OSZn$_{2}$ (I-42d), (110) surface, thickness t = 5.2 Å
functional: r²SCAN
surface energy: 0.71 J/m2

Al$_{6}$CoCu$_{3}$ (P3m1)
functional: r²SCAN+rVV10
density of states within about 0.4 eV of the Fermi level: 0.186 states/eV per atom